compound, system, theory, remark, result
(-111)-oriented monoclinic HfO2 with a bare surface, "gain peak (mostly the rock of CH3 bonded to N; the lower in wavenumber of 2 such) in the infrared difference spectrum (after less before, reacting groups only, field normal to the surface, 20 cm-1 line width) of the step SiMe3(NMe2) → SiMe3* + NMe2*, cell covering 1.3 square nanometres", r2SCAN+rVV10, such values missed their lab check in r2SCAN+rVV10; the product may have lower forms, harmonic frequency 1120 cm⁻¹
hydroxylated (101) face of α-cristobalite SiO2 with 4.9 OH nm⁻² present as single silanols, "band of the Si-O stretch of OH bonded to Si (mixed with the bend of OH bonded to Si; motion of the slab's own bonds; the lower in wavenumber of 2 such; 2 modes per cell) at the reacting site before the step B-O-H* + Hf(NMe2)4 → B-O-Hf(NMe2)3* + HNMe2 (earlier: BCl3 binds at O-H and loses Cl as HCl, then H2O replaces the grafted group's Cl with OH, releasing HCl (twice)), cell covering 1.6 square nanometres", r2SCAN+rVV10, such values missed their lab check in r2SCAN+rVV10, harmonic vibrational frequency (intensity-weighted average) 943 cm⁻¹